At the DFT (r2SCAN) level, TiMnSi2 [P21, #4] (under uniaxial strain of +1% in the [001] direction) shows an electronic DOS in a window of about ±0.2 eV centered on the Fermi energy of 0.499 states/eV per atom, a spin polarization near the Fermi level of 10.98 % and a highest spin moment of any atom of 1.745 Bohr magnetons.

According to DFT (PBE), Cu3Au-type TiPt3 (remark: doubtful) has an electronic DOS in a window of about ±0.2 eV centered on the Fermi energy of 0.388 states/eV per atom, an average band velocity magnitude at E_F of 2.536 10⁵ m/s and a product of resistivity and electron mean free path, averaged over directions of 38.76 10⁻¹⁶ Ω m².

At the WC level, fluorite-type CoSi2 [Fm-3m, #225] ((001) in-plane biaxial strain of -1.5%) shows an electronic DOS in a window of about ±0.2 eV centered on the Fermi energy of 0.338 states/eV per atom and an average band velocity magnitude at E_F of 7.523 10⁵ m/s.

At the DFT (PBEsol) level, Be3AlPBi2 [P-6m2, #187] shows an electronic DOS in a window of about ±0.2 eV centered on the Fermi energy of 0.241 states/eV per atom.

At the PBE+D3 level, L12 LaTl3 [Pm-3m] (remark: doubtful) shows an electronic DOS in a window of about ±0.2 eV centered on the Fermi energy of 0.496 states/eV per atom and an average band velocity magnitude at E_F of 5.982 10⁵ m/s.

According to WC, CoAl3 [P4/mmm, #123] ((001) in-plane biaxial strain of +2.4%) has an electronic DOS in a window of about ±0.2 eV centered on the Fermi energy of 0.513 states/eV per atom and an average band velocity magnitude at E_F of 5.203 10⁵ m/s.

At the DFT (PBEsol) level, Ag4OI2 [I4/mmm, #139] (remark: doubtful) shows an electronic DOS in a window of about ±0.2 eV centered on the Fermi energy of 0.047 states/eV per atom.

According to vdW-DF-C09, ordered ReS1.5Te0.5 [P3m1, #156] has an electronic DOS in a window of about ±0.2 eV centered on the Fermi energy of 0.812 states/eV per atom and a highest spin moment of any atom of 0.000 Bohr magnetons.

At the DFT (PBEsol) level, a 2D slab of HfSnSe4 (cell parameters taken from TiSnSe4) shows an electronic DOS in a window of about ±0.2 eV centered on the Fermi energy of 0.178 states/eV per atom.

At the DFT (PBE) level, TaO2 [P42/mnm, #136] (cell parameters taken from HfO2) shows an electronic DOS in a window of about ±0.2 eV centered on the Fermi energy of 0.688 states/eV per atom.

According to TPSS, CrMn3O6 [R3] has an electronic DOS in a window of about ±0.2 eV centered on the Fermi energy of 0.461 states/eV per atom, a spin polarization near the Fermi level of 99.85 % and a highest spin moment of any atom of 4.008 Bohr magnetons.

According to PBE+D3(BJ), MgZnSSe [P4/mmm, #123] (remark: doubtful) has an electronic DOS in a window of about ±0.2 eV centered on the Fermi energy of 0.085 states/eV per atom.